Computed values

Formula & Symmetry & Theory & Result \\
\hline
MgCoGa & Imma & r²SCAN & average Bader volume per Mg atom 5.9 Å3; average Bader volume per Co atom 18.3 Å3; average Bader volume per Ga atom 19.7 Å3 \\
Cr3Rh4Ga & I4/mmm & r2SCAN+SOC & Rh orbital magnetic moment (spin quantization axis along c) 0.007 μB; orbital moment μ_L of Rh for spins parallel to the a axis 0.007 μB \\
ZnGeP & C2/m & HSE06 & computed smallest valence-to-conduction band separation at the same k-point 0.75 eV; computed E_gap with SO coupling 0.45 eV; computed smallest direct gap including spin–orbit coupling (SOC) 0.75 eV \\
BaCaPdSi3 & Fmmm & r²SCAN & principal EFG component V_zz at the Ba site -6.24 ×10²¹ V/m²; barium electric field gradient (EFG) asymmetry parameter 0.25; absolute value of the nuclear quadrupole coupling constant of barium 35.6 MHz; highest-frequency Ba NQR line 18.0 MHz; principal EFG component V_zz at the Ca site -1.23 ×10²¹ V/m²; calcium electric field gradient (EFG) asymmetry parameter 0.08 \\
MnCoGe4 & I4/m & r²SCAN & magnetization M 0.15 μB/atom \\
Sr2Ni4ZnSb3 & P-4m2 & r²SCAN & formation energy from the elements -0.54 eV/atom \\
SrZnIrO5 & C2/c & HSE06 & computed smallest valence-to-conduction band separation at the same k-point 1.62 eV \\
CoRhAl2 & P4/mmm & r²SCAN & single-crystal elastic constant C11 330 GPa; single-crystal elastic constant C12 129 GPa; single-crystal elastic constant C13 127 GPa; single-crystal elastic constant C33 368 GPa; single-crystal elastic constant C44 137 GPa; single-crystal elastic constant C66 139 GPa \\
Hf2ON2 & P1 & r²SCAN & energy separation ΔE to the next valence band 0.02 eV \\
Mg2MnNi3 & P63/mmc & r²SCAN & volume-normalised absorption cross-section of a small spherical particle in water over 400–700 nm 17 μm²/μm³; volume-normalised absorption cross-section of a small spherical particle in water over 700–1350 nm 4.8 μm²/μm³ \\
Fe2AuO & Ima2 & r²SCAN & saturation magnetisation μ_0M_s 1.51 T; DOS spin polarization at E_F -64 % \\
ordered Sr0.4Ca0.6 & Fdd2 & r²SCAN & NN Sr–Ca separation 3.88 Å; Ca–Ca nearest-neighbor distance 3.93 Å \\